MnNiF6 (R-3) was studied in r2SCAN+rVV10 (remark: doubtful: it includes the strain energy of another functional's geometry), where its heat of formation equals -2.57 eV per atom.

Mg2Cd4TeSe5 (P1) was studied in r2SCAN0, where its calculated energy band gap equals 2.96 eV.